Calculated properties

Q: What does r2SCAN meta-GGA give for orthorhombic ordered Ba₀.₅Sr₀.₅Cd₂ in Imm2, #44?
A: The spectral width of the hyperbolic region is 0.00 eV, the CIE 1976 a,b chroma is 7, the CIELAB lightness is 83, the colour coordinate a* is -2, the CIE 1976 colour parameter b* is 7 and the minimum ħω_p over polarizations is 2.90 eV.

Q: What does r2SCAN meta-GGA give for Ti3IrC2 in P63/mmc?
A: The spectral width of the hyperbolic region is 0.00 eV, the CIE 1976 a,b chroma is 12, the CIELAB lightness is 79, the colour coordinate a* is -1, the CIE 1976 colour parameter b* is 12 and the minimum ħω_p over polarizations is 2.71 eV.

Q: What does r2SCAN meta-GGA give for Pd5In4Ga in P4/mmm?
A: The spectral width of the hyperbolic region is 0.00 eV, the CIE 1976 a,b chroma is 5, the CIELAB lightness is 74, the colour coordinate a* is 3, the CIE 1976 colour parameter b* is 4 and the minimum ħω_p over polarizations is 6.43 eV.

Q: What does r2SCAN meta-GGA give for cubic Al1 Fe2 Si1 in Fm3̄m, #225?
A: The spectral width of the hyperbolic region is 0.00 eV, the CIE 1976 a,b chroma is 6, the CIELAB lightness is 75, the colour coordinate a* is -3, the CIE 1976 colour parameter b* is 5 and the minimum ħω_p over polarizations is 5.32 eV.

Task: estimate the r2SCAN meta-GGA result for tetragonal Te4 Th1 in I4/mmm, #139.
Answer: spectral width of the hyperbolic region 1.65 eV, CIE 1976 a,b chroma 7, CIELAB lightness 75, colour coordinate a* 1, CIE 1976 colour parameter b* 7 and minimum ħω_p over polarizations 0.30 eV

Task: estimate the r2SCAN meta-GGA result for P-Ti₃AlC.
Answer: spectral width of the hyperbolic region 0.00 eV, CIE 1976 a,b chroma 5, CIELAB lightness 79, colour coordinate a* -5, CIE 1976 colour parameter b* -2 and minimum ħω_p over polarizations 3.14 eV

Task: estimate the r2SCAN meta-GGA result for ThSi2-type BaGe₂ in I4₁/amd, #141.
Answer: spectral width of the hyperbolic region 0.00 eV, CIE 1976 a,b chroma 9, CIELAB lightness 67, colour coordinate a* 8, CIE 1976 colour parameter b* -2 and minimum ħω_p over polarizations 2.35 eV

Task: estimate the r2SCAN+rVV10 result for tetragonal Bi2 Te1 Y1 in P4/nmm, #129.
Answer: spectral width of the hyperbolic region 0.00 eV, CIE 1976 a,b chroma 11, CIELAB lightness 81, colour coordinate a* 0.00, CIE 1976 colour parameter b* 11 and minimum ħω_p over polarizations 2.71 eV

Task: estimate the r2SCAN+rVV10 result for orthorhombic Cu1 Ga1 Mg1 in Pnma, #62.
Answer: spectral width of the hyperbolic region 0.00 eV, CIE 1976 a,b chroma 2, CIELAB lightness 85, colour coordinate a* 2, CIE 1976 colour parameter b* 0.00 and minimum ħω_p over polarizations 5.24 eV

Task: estimate the r2SCAN meta-GGA result for BiThTe in P4/nmm.
Answer: spectral width of the hyperbolic region 0.82 eV, CIE 1976 a,b chroma 7, CIELAB lightness 68, colour coordinate a* -2, CIE 1976 colour parameter b* -7 and minimum ħω_p over polarizations 1.28 eV

Q: What does r2SCAN+rVV10 give for rocksalt SnTe in Fm3̄m, #225?
A: The spectral width of the hyperbolic region is 0.00 eV, the CIE 1976 a,b chroma is 7, the CIELAB lightness is 89, the colour coordinate a* is 7, the CIE 1976 colour parameter b* is 0.00 and the solar absorptance α_s (flat surface) is 30 %.

Q: What does r2SCAN+rVV10 give for Rb2BiSe6 in R-3?
A: The spectral width of the hyperbolic region is 0.00 eV, the CIE 1976 a,b chroma is 10, the CIELAB lightness is 56, the colour coordinate a* is -8, the CIE 1976 colour parameter b* is 5 and the minimum ħω_p over polarizations is 2.01 eV.

Q: What does r2SCAN meta-GGA give for monoclinic Pd1 Te5 in P2/m, #10?
A: The spectral width of the hyperbolic region is 0.10 eV, the CIE 1976 a,b chroma is 2, the CIELAB lightness is 87, the colour coordinate a* is 2, the CIE 1976 colour parameter b* is 1 and the minimum ħω_p over polarizations is 2.01 eV.

Task: estimate the r2SCAN+rVV10 result for In3Sb2Te3 in R-3m.
Answer: spectral width of the hyperbolic region 0.00 eV, CIE 1976 a,b chroma 2, CIELAB lightness 87, colour coordinate a* 0.00, CIE 1976 colour parameter b* -2 and minimum ħω_p over polarizations 5.05 eV

Q: What does r2SCAN meta-GGA give for cubic Bi1 Ir1 Mg1 in F4̄3m, #216?
A: The spectral width of the hyperbolic region is 0.00 eV, the CIE 1976 a,b chroma is 6, the CIELAB lightness is 77, the colour coordinate a* is -1, the CIE 1976 colour parameter b* is 6 and the minimum ħω_p over polarizations is 5.62 eV.

Task: estimate the r2SCAN meta-GGA result for tetragonal Lu1 Pt2 Si2 in I4/mmm, #139.
Answer: spectral width of the hyperbolic region 0.00 eV, CIE 1976 a,b chroma 4, CIELAB lightness 76, colour coordinate a* 1, CIE 1976 colour parameter b* 4 and minimum ħω_p over polarizations 4.80 eV